First-principles data

Formula, Symmetry, System, Method, Remark, Emission linewidth at 300 K for hole capture by the 0 charge state [eV]
rhombohedral TiBaO3, R3m, fluorine on the oxygen site (FO), DD-RSH-CAM, this method missed its lab check on levels, 0.83